Computed values

We ran DFT-PBEsol on AlAs$_{4}$GaIn$_{4}$P$_{2}$ in P1 and found that its empirical Vickers hardness estimate is 4.826 GPa, its aggregate compressional wave velocity V$_{P}$ is 4.590 km/s, its polycrystalline transverse sound velocity is 2.520 km/s and its θ$_{D}$ from elastic constants is 285.2 K.
We ran DFT-PBEsol on ordered In₀.₆Ga₀.₂Al₀.₂P in No. 8 and found that its empirical Vickers hardness estimate is 5.721 GPa, its aggregate compressional wave velocity V$_{P}$ is 5.396 km/s, its polycrystalline transverse sound velocity is 2.980 km/s and its θ$_{D}$ from elastic constants is 346.6 K.
We ran DFT-PBEsol on Al3GaPAs2Sb in P1 and found that its empirical Vickers hardness estimate is 5.800 GPa, its aggregate compressional wave velocity V$_{P}$ is 5.491 km/s, its polycrystalline transverse sound velocity is 3.102 km/s and its θ$_{D}$ from elastic constants is 358.3 K.
When AlGaSb$_{2}$ in I-42d is calculated with DFT-PBEsol, the empirical Vickers hardness estimate is 4.534 GPa, the aggregate compressional wave velocity V$_{P}$ is 4.369 km/s, the polycrystalline transverse sound velocity is 2.481 km/s and the θ$_{D}$ from elastic constants is 267.4 K. Experiment gives Al0.5Ga0.5Sb (alloy, F-43m) a Knoop hardness of 335 kgf/mm², or 3.29 GPa (polycrystal).